Computed values

TiFeIrZn (F-43m) by PBEsol (remark: without LO-TO splitting) -> top zone-centre optical mode 250 cm⁻¹
t-elemental selenium, +0.75% uniaxial deformation along [1-100] by optB88-vdW (remark: doubtful: it relaxed to a cell whose proportions differ from the given one's by over 8%; without LO-TO splitting) -> top zone-centre optical mode 199 cm⁻¹ [experimental value: unstrained Se (trigonal selenium, P3121): highest zone-centre phonon = 237 cm⁻¹ (single crystal, A1, Raman)]
Hf₂V₃Cu (R-3m) by PBEsol (remark: without LO-TO splitting) -> top zone-centre optical mode 301 cm⁻¹
In2AlBAs4 (Amm2) by PBEsol (remark: without LO-TO splitting) -> top zone-centre optical mode 526 cm⁻¹
HfPtCu₂ (P4/mmm) by r2SCAN (remark: without LO-TO splitting) -> top zone-centre optical mode 186 cm⁻¹
MgTiFe₄ (F-43m) by PBEsol (remark: doubtful; without LO-TO splitting) -> top zone-centre optical mode 386 cm⁻¹
HfTiRuPtSb₂ (Cc), [010] axis strained by +2.4%, remaining dimensions unchanged by r2SCAN (remark: without LO-TO splitting) -> top zone-centre optical mode 246 cm⁻¹
L12 Pt₃Cd, (001) plane strained biaxially by +0.8% by r2SCAN (remark: without LO-TO splitting) -> top zone-centre optical mode 187 cm⁻¹
Ga₃AlPN₃ (Pm), +1.6% uniaxial deformation along [100] by PBEsol (remark: without LO-TO splitting) -> top zone-centre optical mode 610 cm⁻¹
D019 Fe3Ga (P63/mmc), +1.6% uniaxial strain along [0001] by r2SCAN (remark: without LO-TO splitting) -> top zone-centre optical mode 293 cm⁻¹
W₅NbRh₂ (P-4m2) by PET-OMAD-S (machine-learned potential) (remark: without LO-TO splitting) -> top zone-centre optical mode 288 cm⁻¹
KHBr₂ (R-3m), -1.2% uniaxial deformation along [1-100] by PET-OMat-S (machine-learned potential) (remark: without LO-TO splitting) -> top zone-centre optical mode 887 cm⁻¹
RbAu₃Si (R3m), under biaxial strain of +1.5% in the (11-20) plane, other dimensions fixed by PET-OMat-S (machine-learned potential) (remark: without LO-TO splitting) -> top zone-centre optical mode 254 cm⁻¹
Zr₂Co₂Cu (Immm) by EAM (force field) (remark: without LO-TO splitting) -> top zone-centre optical mode 316 cm⁻¹
Cd2HgZnS4 (P3m1) by PBEsol (remark: without LO-TO splitting) -> top zone-centre optical mode 322 cm⁻¹
CdZn₃S₃Te (Cm), +3% uniaxial deformation along [100] by HSE06 (remark: without LO-TO splitting) -> top zone-centre optical mode 296 cm⁻¹